DFT results

HSE06 on r2SCAN geometries predicts that the F-43m phase of BAs with Mg-for-B substitution at 6.25% of the B positions (doping level 2.3×10²¹ cm⁻³) (periodic array of neutral dopants, at the undoped r2SCAN lattice, no spin-orbit coupling) (remark: not checked against measurements; the Fermi level is uncertain) has a height of the valence-band maximum (VBM) above the Fermi energy of 0.486 eV and an ε_c − ε_F of 1.958 eV.

LAK on r2SCAN geometries gives F-43m SiGe containing 3.7×10²⁰ cm⁻³ of Be_Ge defects (1.56% of Ge sites) (ordered alloy, periodic array of neutral dopants, at the undoped r2SCAN lattice, no spin-orbit coupling) (remark: not checked against measurements) a Fermi level position below the VBM in a rigid-band model of the undoped host with the same number of holes of 0.289 eV and a DOS at the Fermi level in the rigid-band approximation (undoped host, same hole density) of 4.1e+21 per eV per cm³.

LAK on r2SCAN geometries predicts that the F-43m phase of AlSb with C-for-Sb substitution at 6.25% of the Sb positions (doping level 1.1×10²¹ cm⁻³) (periodic array of neutral dopants, at the undoped r2SCAN+rVV10 lattice, no spin-orbit coupling) (remark: not checked against measurements) has a valence band maximum relative to the Fermi level in the undoped crystal with the same hole density and a uniform neutralising background of 0.280 eV.

LAK on r2SCAN geometries predicts that Cd-doped InAlP₂ (P-4m2, 3.12% of Al sites substituted, 3.4×10²⁰ cm⁻³) (ordered alloy, periodic array of neutral dopants, at the undoped r2SCAN lattice, no spin-orbit coupling) (remark: not checked against measurements) has a Fermi level position below the VBM in a rigid-band model of the undoped host with the same number of holes of 0.142 eV and a DOS at the Fermi level in the rigid-band approximation (undoped host, same hole density) of 4.5e+21 per eV per cm³.

TASK on r2SCAN geometries predicts that SiGe (F-43m) at 6.25% V occupancy of the Si site (1.5×10²¹ V atoms per cm³) (ordered alloy, periodic array of neutral dopants, at the undoped r2SCAN lattice, no spin-orbit coupling) (remark: not checked against measurements) has a valence band maximum relative to the Fermi level in the undoped crystal with the same hole density and a uniform neutralising background of 0.499 eV.

r²SCAN gives the F-43m phase of AlSb with Mg-for-Al substitution at 6.25% of the Al positions (doping level 1.1×10²¹ cm⁻³) (periodic array of neutral dopants, at the undoped r2SCAN+rVV10 lattice, no spin-orbit coupling) (remark: not checked against measurements) a Fermi level position below the VBM in a rigid-band model of the undoped host with the same number of holes of 0.272 eV and a DOS at the Fermi level in the rigid-band approximation (undoped host, same hole density) of 6.2e+21 per eV per cm³.

LAK on r2SCAN geometries predicts that F-43m GaAs containing 6.9×10²⁰ cm⁻³ of Mn_Ga defects (3.12% of Ga sites) (periodic array of neutral dopants, at the undoped r2SCAN lattice, site symmetry -43m, no spin-orbit coupling) (remark: not checked against measurements; the Fermi level is uncertain) has a height of the valence-band maximum (VBM) above the Fermi energy of 0.113 eV and an ε_c − ε_F of 1.487 eV.

HSE06 on r2SCAN geometries gives AlAs (F-43m) with Mg on 6.25% of the Al sites (1.4×10²¹ cm⁻³) (periodic array of neutral dopants, at the undoped r2SCAN lattice, no spin-orbit coupling) (remark: not checked against measurements) a height of the valence-band maximum (VBM) above the Fermi energy of 0.201 eV and an ε_c − ε_F of 2.244 eV.